* Co in P6_3/mmc, hexagonal, cleavage along a (0001) plane decorated with H interstitials, 1 H per primitive in-plane unit cell (planar density 19.12 × 10¹⁴ cm⁻²), electrically neutral cell, fracture plane between layers originally 1.98 Å apart: RPBE on rescaled PBEsol geometries (remark: not checked against measurements) change in unrelaxed cleavage energy per H atom with respect to the pristine crystal -0.47 eV, peak tensile stress in unrelaxed cleavage, approximated by the stress at PBEsol's peak-stress opening 23.7 GPa, relative shift of the maximum traction from the pure-crystal value, estimated at the opening of maximum traction in PBEsol -17.7 %